Simulation summary

indium gallium zinc oxide (ZnInGaO4) (space group R3m), lithium interstitial, ordered host, 1×10²⁰ defects per cm³ in charge state +1, excluding free-carrier scattering by r2SCAN + T-matrix and Boltzmann transport (remark: this method missed its lab check on dopants that give free carriers; the defect's scattering is probably a little low; the real, disordered material conducts heat much less well) -> mean phonon-defect scattering rate (0.5 THz) 0.014 ns⁻¹, mean phonon-defect scattering rate (1 THz) 0.22 ns⁻¹, mean phonon-defect scattering rate (1.5 THz) 1.3 ns⁻¹, mean phonon-defect scattering rate (2 THz) 4.7 ns⁻¹, mean phonon-defect scattering rate (3 THz) 50 ns⁻¹, mean phonon-defect scattering rate (4 THz) 58 ns⁻¹
an isolated pair of neutral Be and P atoms, lowest electronic state found, spin-unrestricted by scalar-relativistic r2SCAN -> expectation value of S² (0.3 Å apart) 0.76, expectation value of S² (0.35 Å apart) 0.75, expectation value of S² (0.4 Å apart) 0.75, expectation value of S² (0.45 Å apart) 0.75, expectation value of S² (0.5 Å apart) 0.76, expectation value of S² (0.6 Å apart) 0.76